1. Ba-Na-Cd-In compound Ba₆Na₂CdIn₃ (Immm): HISS (remark: doubtful: it includes the strain energy of another functional's geometry) excess enthalpy over a mechanical mixture of Fm-3m Ba₂CdIn and Fm-3m Ba₂NaIn -5.213 meV per atom